First-principles data

Within r²SCAN, Al2Ge4Sc3 [C2/m] is found to have a resistivity times mean free path along worst axis of 41.9 ×10⁻¹⁶ Ω m².
Within r²SCAN, AsB2Ta5 [I4/mcm] is found to have a resistivity times mean free path along worst axis of 27.1 ×10⁻¹⁶ Ω m².
Within r²SCAN, GaLa2MgS5 [Cmc21] is found to have a resistivity times mean free path along worst axis of 647 ×10⁻¹⁶ Ω m².
Ce3N8Nd5 [R-3m] was studied in r²SCAN, where its resistivity times mean free path along worst axis equals 42.2 ×10⁻¹⁶ Ω m².
Within r²SCAN, orthorhombic GePt is found to have a resistivity times mean free path along worst axis of 21.0 ×10⁻¹⁶ Ω m².
Within r²SCAN, Co2Sn5 [C2/c] is found to have a resistivity times mean free path along worst axis of 24.5 ×10⁻¹⁶ Ω m².
Within r²SCAN, Al3Sc7 [Immm] is found to have a resistivity times mean free path along worst axis of 35.3 ×10⁻¹⁶ Ω m² and a spin polarisation of current of -10 %.
RhPt4B3 [Cc] was studied in r²SCAN, where its resistivity times mean free path along worst axis equals 19.7 ×10⁻¹⁶ Ω m².
Ag3InLa2Zn4 [P-4m2] was studied in r²SCAN, where its resistivity times mean free path along worst axis equals 28.0 ×10⁻¹⁶ Ω m².
Within r²SCAN, Cu8AlSi2 [Immm] is found to have a resistivity times mean free path along worst axis of 14.8 ×10⁻¹⁶ Ω m².
Within r²SCAN, Au9Zr [C2/m] is found to have a resistivity times mean free path along worst axis of 19.1 ×10⁻¹⁶ Ω m².
Within r²SCAN, Ba2Pt2Sn [Immm] is found to have a resistivity times mean free path along worst axis of 77.4 ×10⁻¹⁶ Ω m².
BrCs2Hg [Cmcm] was studied in r²SCAN+rVV10, where its resistivity times mean free path along worst axis equals 944 ×10⁻¹⁶ Ω m².
BaBi2Sn6 [C2/m] was studied in r²SCAN+rVV10, where its resistivity times mean free path along worst axis equals 58.3 ×10⁻¹⁶ Ω m².
Within r²SCAN, Co10CrGe5Ti4 [R-3m] is found to have a resistivity times mean free path along worst axis of 66.9 ×10⁻¹⁶ Ω m² and a spin polarisation of current of 100 %.
Within r²SCAN, ordered Zr2Sn0.5Ge0.5 [P4/mcc] is found to have a resistivity times mean free path along worst axis of 31.9 ×10⁻¹⁶ Ω m².
Al12La2Ni7 [P-6] was studied in r²SCAN, where its resistivity times mean free path along worst axis equals 56.0 ×10⁻¹⁶ Ω m².
Within r²SCAN+rVV10, TiSe2 [R-3m] is found to have a resistivity times mean free path along worst axis of 279 ×10⁻¹⁶ Ω m².
Within r²SCAN, V12RhSi3 [Pmmm] is found to have a resistivity times mean free path along worst axis of 18.9 ×10⁻¹⁶ Ω m².
Within r²SCAN, ThSi2-type Si2Yb is found to have a resistivity times mean free path along worst axis of 26.4 ×10⁻¹⁶ Ω m².
Within r²SCAN, Ce2MoN6W [P21/c] is found to have a resistivity times mean free path along worst axis of 20.0 ×10⁻¹⁶ Ω m².
Within r²SCAN, Au3MgZn4 [Immm] is found to have a resistivity times mean free path along worst axis of 10.2 ×10⁻¹⁶ Ω m².
Within r²SCAN, B2Ce3N3Ni2 [I4/mmm] is found to have a resistivity times mean free path along worst axis of 30.7 ×10⁻¹⁶ Ω m² and a spin polarisation of current of -47 %.
Ba2Si6Sr [P6/mmm] was studied in r²SCAN, where its resistivity times mean free path along worst axis equals 34.0 ×10⁻¹⁶ Ω m².